Crystal; Space group; Case; lab value; Method; Remark; Electron affinity (EA) [eV]
Br2 Yb1 (001) surface; Pbcn, no. 60; 10.8 Å thick film; -; PBEsol; -; 2.98
Cl1 Sb1 Sr4 Te2 (100) surface; I4/mmm, no. 139; 16.3 Å thick film; -; HSE06; -; 2.24
La2 Ni1 Pd1 Sb2 (11-20) surface; P-6m2, no. 187; 6.7 Å thick film; -; r²SCAN; -; 3.58
Br5 In1 K4 (001) surface; I4/m, no. 87; 6.5 Å thick film; -; HSE06; -; 1.09
ordered Sn0.75Ge0.25SSe; -; neutral vacant selenium site (site 1 of 4) in a sheet, 36-atom simulation cell; -; rev-vdW-DF2; -; 5.31
Cu1 Mg1 P2 Y1 (11-20) surface; P3m1, no. 156; 12.0 Å thick film; -; HSE06; -; 3.00
Al2 As5 B1 Ga2 (11-20) surface; R3m, no. 160; 3.9 Å thick film; -; HSE06; -; 3.57
Cs2 S4 Sn2 Sr1 (100) surface; C2/m, no. 12; 7.9 Å thick film; -; HLE16; -; 3.15
Rb2H2Te; C2/c; (010) surface, 5.9 Å film; -; SCAN+rVV10; -; 0.87
NaTl2CrCl6; P-3m1; (11-20) surface, 10.3 Å film; -; r²SCAN; -; 4.48
Ag2PdSnF8; P-1; (110) surface, 7.5 Å film; -; HSEsol; -; 4.97
KScSeTe; R3m; (11-20) surface, 6.1 Å film; -; LDA; -; 3.54
ZrTi3Se8; -; neutral Zr-on-Ti antisite in a sheet, 36-atom cell; -; SCAN+rVV10; -; 5.45
La2 O5 Te2 Zr2 (101) surface; I4/mmm, no. 139; 12.2 Å thick film; -; HISS; -; 1.98
S3 Sr1 (100) surface; Aea2, no. 41; 6.7 Å thick film; -; r²SCAN; -; 3.43
Li4SeO5; C2/c; (001) surface, 15.5 Å film; -; TASK; -; 1.13
Ba1 F6 Os1 (11-20) surface; R-3m, no. 166; 7.5 Å thick film; -; r²SCAN; -; 4.90
ScPb2BiO6; P21/c; (010) surface, 8.8 Å film; -; HSE06; -; 4.16
CdHgTe2; I-42d; (110) surface, 13.8 Å film; -; r2SCAN+D3(BJ)-ATM; -; 4.22
Ba1 Ga1 Ir1 O6 (11-20) surface; P312, no. 149; 7.8 Å thick film; -; HSE06; -; 5.86
Li2TiN2; P-3m1; (11-20) surface, 7.6 Å film; -; LDA; -; 3.16
alpha-TeVO4; P21/c; (001) surface, 18.1 Å film; -; HSE12; -; 3.88
GeTe; -; Se substituting for Te in a sheet, 11.1% Se; -; r²SCAN; doubtful; 3.65
CdZn3S2Se2; Cm; (010) surface, 9.9 Å film; -; LDA; -; 4.03
brookite TiO2 (010) surface; -; 13.8 Å thick film; TiO2 (phase not stated): electron affinity = 4 eV; BLYP; -; 5.16
As1 Cs1 H1 (010) surface; C2/m, no. 12; 11.3 Å thick film; -; LDA; -; 2.03
Cs1 In1 P2 Zn1 (100) surface; C2/m, no. 12; 13.3 Å thick film; -; LDA; -; 3.14
ordered Hg0.5Zn0.5S0.5Se0.5 (010) surface; Pm, no. 6; 18.1 Å thick film; -; HSE06; -; 4.41
ordered CdS0.6Se0.4 (100) surface; Imm2, no. 44; 8.4 Å thick film; -; r²SCAN; -; 4.18
HfSn2GeO8; Immm; (001) surface, 10.0 Å film; -; mBEEF; -; 5.93
Na2 P1 S4 Tl1 (100) surface; I-42m, no. 121; 3.5 Å thick film; -; PBEsol; -; 3.59
Cd2SnBr6; C2/m; sheet, 2 layers; -; rVV10; -; 4.32